{"compound": "α-cristobalite SiO2(101) with 4.9 single silanols per nm²", "system": "band of the skeletal bend at N bonded to two C, Hf and Zn (mixed with the skeletal bend at Hf bonded to three N and O; Zn-N stretch of N bonded to two C, Hf and Zn; one mode per cell) at the reacting site after the step Zn-O-H* + Hf(NMe2)4 → Zn-O-Hf(NMe2)3* + HNMe2 (earlier: ZnMe2 binds at O-H and loses Me as CH4, then H2O replaces the grafted group's Me with OH, releasing CH4), 1.6 nm² cell", "method": "rev-vdW-DF2", "remark": "not checked against measurements; the product may have lower forms", "infrared intensity per cell for polarization perpendicular to the surface [km/mol]": 0.6}